Calculated properties

r2SCAN predicts that Nb3TiC2Sn2 (space group P3m1) has a V/N of 16 Å³ per atom.